Simulation summary

[r2SCAN + SOC] monoclinic BaBiO₃ in C2/m, #12 (remark: The undoped crystal's own electrons and holes change the coefficient by 10 μV/K or more up to 10¹⁸ per cm³ at 300 K, up to 10²⁰ at 600 K and up to 10²⁰ at 900 K, and the second set's often at heavier doping and lower temperature too. Those values, of which some even have their sign reversed, hang on the gap, and on giving electrons and holes the same relaxation time. r2SCAN usually makes a gap too narrow. HSE06 gives these bands a gap of 0.59 eV): 300 K intrinsic carrier concentration = 3.4e+17 per cm³, 600 K intrinsic carrier concentration = 8.5e+18 per cm³, 900 K intrinsic carrier concentration = 3.2e+19 per cm³
[r2SCAN+U] HTB-FeF₃, at 600 K: lattice contribution to the thermal conductivity parallel to a = 1.9 W/m·K, κL,b = 1.8 W/m·K, lattice thermal conductivity along the c axis = 2.4 W/m·K
[r2SCAN+rVV10 and r2SCAN] AgInGa4Te8 in C2: largest longitudinal component of the piezoelectric stress tensor in any direction = 0.08 C m⁻², maximum longitudinal piezoelectric strain coefficient = 1.7 pC/N, maximum shear piezoelectric coefficient d = 4.1 pC/N, magnitude of dh = 0.1 pC/N, effective g33 along the optimum direction = 15.0 mV m/N, largest squared electromechanical coupling coefficient for thickness vibration = 0.1 %
[r2SCAN] BaSrCuO3 in C2/m: calculated minimum direct band gap = 1.09 eV
[HSE06 + SOC] monoclinic RhSnTe in P2₁/c, #14: relaxation-time-normalized electrical conductivity of the undoped crystal along its most conductive axis at 300 K = 0.00018 ×10¹⁸ per Ω m s, relaxation-time-normalized electrical conductivity of the undoped crystal along its most conductive axis at 600 K = 0.073 ×10¹⁸ per Ω m s, relaxation-time-normalized electrical conductivity of the undoped crystal along its most conductive axis at 900 K = 0.74 ×10¹⁸ per Ω m s, undoped σ/τ along the second-best conducting axis at 300 K = 7.9e-05 ×10¹⁸ per Ω m s, undoped σ/τ along the second-best conducting axis at 600 K = 0.046 ×10¹⁸ per Ω m s, undoped σ/τ along the second-best conducting axis at 900 K = 0.61 ×10¹⁸ per Ω m s
[HSE06 + SOC] rhombohedral NaNbO₃ in R3c, #161, electrons as charge carriers: Seebeck coefficient at 300 K and a carrier concentration of 1e+18 cm⁻³ = -604 uV/K, Seebeck coefficient at 300 K and a carrier concentration of 1e+19 cm⁻³ = -407 uV/K, Seebeck coefficient at 300 K and a carrier concentration of 1e+20 cm⁻³ = -224 uV/K, Seebeck coefficient at 300 K and a carrier concentration of 1e+21 cm⁻³ = -110 uV/K
[r2SCAN+rVV10 and r2SCAN] cubic BaSrAuAs in F4̄3m, #216: maximum thickness-shear electromechanical coupling coefficient k² = 0.2 %, maximum effective transverse piezoelectric coefficient e31,f = 0.14 C m⁻², energy-harvesting figure of merit FOM_max = 0.07 GPa
[r2SCAN+rVV10] monoclinic Ag₂HgGeTe₃S in Cm, #8: closest Ge–S contact distance = 2.22 Å, closest Ag–S contact distance = 2.48 Å, closest Ge–Te contact distance = 2.61 Å, closest Hg–Te contact distance = 2.80 Å